DFT results

W(110), with half a layer of O in threefold hollows (2×1), reaction MoO2Cl2 → MoO2Cl* + Cl* at a full inhibitor layer of aniline (bound by aniline → C6H6N* + ½ H2; 3.5 per nm²), 1.70 nm² cell, gas at 10 Pa | transition-state theory on r2SCAN+rVV10 (remark: not checked against measurements; from a constrained structure, not a true saddle; the product can fall back, so it assumes a further step that takes 1 s; the top may be a constrained point on the way into the layer; with estimated vibrations) | log10 of the net rate per site in s⁻¹ at 250 °C, ignoring competing reactions: -15.5 | log10 of the net rate per site in s⁻¹ at 400 °C, ignoring competing reactions: -15.2 | log10 of the net rate per site in s⁻¹ at 550 °C, ignoring competing reactions: -14.9
amorphous HfO₂ with 6.7×10¹⁴ OH/cm², reaction HfCl4 → HfCl3* + Cl* at a full inhibitor layer of pinacolborane (bound by HBpin + H* → BC6H12O2* + H2; 3.3 per nm²), 1.19 nm² cell, gas at 10 Pa | transition-state theory on rev-vdW-DF2//r2SCAN+rVV10 (remark: not checked against measurements; from a constrained structure, not a true saddle; one patch of a glass that a learned potential made; the final products' energy is unknown; the top may be a constrained point on the way into the layer; with estimated vibrations) | log10 of the net rate per site in s⁻¹ at 150 °C, ignoring competing reactions: -37.8 | log10 of the net rate per site in s⁻¹ at 250 °C, ignoring competing reactions: -30.8 | log10 of the net rate per site in s⁻¹ at 350 °C, ignoring competing reactions: -26.0
methyl-functionalized amorphous SiO₂ (model of SiOCH) with 2.8 Si-CH₃/nm² and 1.4 OH/nm², reaction C4H11O3Si* + H2 → Si(nBu)(OH)3 + H* at a full inhibitor layer of butyltrihydroxysilane (bound by Si(nBu)(OH)3 → SiC4H11O3* + H*; 2.8 per nm²), 1.45 nm² cell, gas at 10 Pa | transition-state theory on ωB97M-V//r2SCAN+rVV10 (remark: r2SCAN+rVV10 missed its lab check on layers' densities and losses; one patch of a glass that a learned potential made; the slab may have a lower form) | log10 of the net rate per site in s⁻¹ at 150 °C, ignoring competing reactions: -28.8 | log10 of the net rate per site in s⁻¹ at 250 °C, ignoring competing reactions: -22.8 | log10 of the net rate per site in s⁻¹ at 350 °C, ignoring competing reactions: -18.7 | log10 of the net rate per site in s⁻¹ at 450 °C, ignoring competing reactions: -15.7
Mo(110) (clean surface), reaction [C5H14NSi]* + InCp → C5H5* + [C5H14NSi]In* (InCp = (cyclopentadienyl)indium) at a full inhibitor layer of (dimethylamino)trimethylsilane (bound by SiMe3(NMe2) → SiC5H14N* + ½ H2; 2.0 per nm²), 1.54 nm² cell, gas at 10 Pa | transition-state theory on r2SCAN+rVV10 (remark: not checked against measurements; from a constrained structure, not a true saddle; the final products' energy is unknown; with estimated vibrations) | log10 of the net rate per site in s⁻¹ at 150 °C, ignoring competing reactions: -4.7 | log10 of the net rate per site in s⁻¹ at 250 °C, ignoring competing reactions: -3.9 | log10 of the net rate per site in s⁻¹ at 350 °C, ignoring competing reactions: -3.3
bare Ru(0001), reaction Hf(MeCp)2Me2 → Hf(MeCp)Me2* + MeCp* (Hf(MeCp)2Me2 = dimethylbis(methylcyclopentadienyl)hafnium) at a full inhibitor layer of aniline (bound by aniline → C6H6N* + ½ H2; 1.9 per nm²), less one molecule per cell,, 1.57 nm² cell, gas at 10 Pa | transition-state theory on r2SCAN+rVV10 (remark: not checked against measurements; from a constrained structure, not a true saddle; other bonds change too; the product can fall back, so it assumes a further step that takes 1 s; with estimated vibrations) | log10 of the net rate per site in s⁻¹ at 150 °C, ignoring competing reactions: 1.7 | log10 of the net rate per site in s⁻¹ at 250 °C, ignoring competing reactions: 1.5 | log10 of the net rate per site in s⁻¹ at 350 °C, ignoring competing reactions: 1.4
clean TiN(100), reaction Ru(tmm)(CO)3 → Ru(tmm)(CO)2* + CO* (Ru(tmm)(CO)3 = tricarbonyl(trimethylenemethane)ruthenium) at a full inhibitor layer of methanesulfonic acid (bound by MeSO3H → CH3SO3* + ½ H2; 5.6 per nm²), 1.78 nm² cell, gas at 10 Pa | transition-state theory on r2SCAN+rVV10 (remark: not checked against measurements; a surface atom is drawn up, over an unknown barrier; from a constrained structure, not a true saddle; its electronic state is in doubt; the final products' energy is unknown; with estimated vibrations) | log10 of the net rate per site in s⁻¹ at 150 °C, ignoring competing reactions: -69.0 | log10 of the net rate per site in s⁻¹ at 250 °C, ignoring competing reactions: -56.3 | log10 of the net rate per site in s⁻¹ at 350 °C, ignoring competing reactions: -47.6
Cu(111) (clean surface), reaction Ru(acac)3 → Ru(acac)2* + acac* (Ru(acac)3 = tris(acetylacetonato)ruthenium), 1.48 nm² cell, gas at 10 Pa | transition-state theory on r2SCAN+rVV10 (remark: this method missed its lab check on sticking probabilities; a lower, reacted state exists; the product can fall back, so it assumes a further step that takes 1 s; the saddle may be that of another motion) | log10 of the net rate per site in s⁻¹ at 150 °C, ignoring competing reactions: 3.9 | log10 of the net rate per site in s⁻¹ at 250 °C, ignoring competing reactions: 0.7 | log10 of the net rate per site in s⁻¹ at 350 °C, ignoring competing reactions: -1.7 | log10 of the net rate per site in s⁻¹ at 450 °C, ignoring competing reactions: -3.5